DFT results

[HSE06+D3(BJ)] ordered Hf0.75Ti0.25Se1.5Te0.5 in P2/m, no. 10: mean density of states in a window of roughly ±0.4 eV centred on EF = 0.151 states/eV per atom
[HSE] T′-phase La2CuO4, vanadium substitutional on Cu, substitution level 1/5: mean density of states in a window of roughly ±0.4 eV centred on EF = 0.040 states/eV per atom, spin polarization near EF = -0.57 %, net μ_spin per cell = 1 μ_B, maximum local spin moment = 0.740 μ_B
[optB88-vdW] Ti2WNb2C5 in R3m, no. 160: mean density of states in a window of roughly ±0.4 eV centred on EF = 0.334 states/eV per atom
[r²SCAN] ordered Sn0.1Ge0.8Si0.1 in R3m, no. 160, Al substitutional on Ge (Al(Ge)) (site 4 of 8), substitution level 1/24: mean density of states in a window of roughly ±0.4 eV centred on EF = 0.110 states/eV per atom
[r2SCAN+SOC] Pd3Al in I4/mcm, no. 140, Ge substitutional on Al (Ge(Al)), substitution level 1/8: mean density of states in a window of roughly ±0.4 eV centred on EF = 0.499 states/eV per atom
[GGA-PBEsol] MnNi6Zn in P4/mmm, no. 123, In substitutional on Zn (In(Zn)), substitution level 1/4: mean density of states in a window of roughly ±0.4 eV centred on EF = 1.175 states/eV per atom, spin polarization near EF = -3.34 %, net μ_spin per cell = 21.18 μ_B, maximum local spin moment = 3.040 μ_B
[r²SCAN] SrPdAu4 in P-6m2, no. 187 (remark: doubtful): mean density of states in a window of roughly ±0.4 eV centred on EF = 0.253 states/eV per atom
[r2SCAN+SOC] Sc4InC2S in P-6m2, no. 187, Si substitutional on In (Si(In)), substitution level 1/4: mean density of states in a window of roughly ±0.4 eV centred on EF = 0.263 states/eV per atom
[r²SCAN] CaY3Ag4 in P4/mmm, no. 123: mean density of states in a window of roughly ±0.4 eV centred on EF = 0.678 states/eV per atom
[rev-vdW-DF2] TiMoTe4 in P-3m1, no. 164: mean density of states in a window of roughly ±0.4 eV centred on EF = 0.424 states/eV per atom
[r2SCAN+rVV10] TaW3S2Se6 in Pm, no. 6, neutral W-on-Se antisite (W(Se)) (site 5 of 6), simulation box of 24 atoms: mean density of states in a window of roughly ±0.4 eV centred on EF = 0.400 states/eV per atom
[M11-L] ordered Sr0.5Ca0.5N2 in C2, no. 5, Ba substitutional on Ca (Ba(Ca)), 25% Ba doping: mean density of states in a window of roughly ±0.4 eV centred on EF = 0.502 states/eV per atom